First-principles data

Compound; Space group; System; Theory; Result
A15 Ta₃Au; -; (001) in-plane biaxial strain of +0.5%; DFT (r2SCAN); min. optical phonon freq. at Γ (imag. as negative) 74.08 cm⁻¹
Ti₃TaIn₂; P4/mmm, No. 123; under an applied pressure of 5 GPa; MACE-MPA-0 (machine-learned potential); volume 18.1 Å³/atom
BaTiF6; R-3m; +2.4% uniaxial strain along [11-20], other dimensions held; DFT (r2SCAN); calculated electronic band gap 5.06 eV
La₂SSe₂; Immm, No. 71; -; DFT (PBEsol); heat of formation -1.97 eV atom⁻¹
Co₃Ga₂Al; P4/mmm, No. 123; -; hybrid DFT (HSE06); calculated electronic band gap 0.00 eV
CsNa2YCl6; R3; -; DFT (PBEsol); "min. optical phonon freq. at Γ (imag. as negative) 37.09 cm⁻¹; mean high-frequency relative permittivity 2.703; orientationally averaged refractive index in the long-wavelength limit 1.644; ne − no -0.006"
NaCuHgSnSe₄; I4̄, No. 82; (110) in-plane biaxial strain of +1.2%; DFT (PBEsol); volume 27.3 Å³/atom
ordered BaAl₁.₅In₀.₅O₄; P3, No. 143; -; DFT (PBEsol); volume 15.7 Å³/atom